DFT results

optB88-vdW gives RbBe2F5 in C2 (remark: doubtful) a hole mass (harmonic mean over directions) of 4.539 m_e.

HSE06 gives Mg3Zn3HfO8 in C2/m (remark: doubtful) a hole mass (harmonic mean over directions) of 0.848 m_e.

PBEsol gives GaAsO3 in R3m a hole mass (harmonic mean over directions) of 1.567 m_e, an elastic constant C11 of 218.5 GPa, an elastic constant C12 of 125.5 GPa, an elastic constant C13 of 33.34 GPa and an elastic constant C33 of 131.6 GPa.

LDA+U predicts that VLi2RbO4 in I-42m has a hole mass (harmonic mean over directions) of 1.998 m_e.

r2SCAN+D3(BJ)-ATM predicts that LiScBa2O4 in P4/mmm has a hole mass (harmonic mean over directions) of 0.964 m_e.

WC gives PbGa2MgN4 in I-42m a hole mass (harmonic mean over directions) of 0.219 m_e.

optB88-vdW gives Ba3STe2 in P-3m1 a hole mass (harmonic mean over directions) of 0.443 m_e.

r2SCAN gives LiGeP in P3m1 a hole mass (harmonic mean over directions) of 0.525 m_e.